First-principles data

Formula	Case	Functional	Remark	Result
α-cristobalite SiO₂(101) with 4.9 Q3 silanols (single Si-OH) per nm²	reaction O-H* + Hf(OMe)4 → O-Hf(OMe)3* + MeOH (first ligand exchange), surface supercell of 1.63 nm²	rev-vdW-DF2//r2SCAN+rVV10	r2SCAN+rVV10 missed its lab check on barriers	ΔE‡ (from the adsorbed state) 0.00 eV; ΔE_TS with reactants at infinite separation as reference -1.24 eV; activation energy of the reverse reaction starting from the adsorbed products 0.55 eV; energetic span δE, max(E_j − E_i) with state j after state i, desorption included 0.80 eV
Si(110) with H termination away from the reaction site	reaction Ge2H6(g) → Ge2H5* + H* (dissociative adsorption) at two bonded surface atoms (bare Si and bare Si), surface supercell of 1.25 nm²	RPBE//r2SCAN+rVV10	r2SCAN+rVV10 missed its lab check on barriers	ΔE‡ (from the adsorbed state) 0.27 eV; ΔE_TS with reactants at infinite separation as reference 0.42 eV; overall barrier height, largest energy difference between any state and a later, higher one 0.42 eV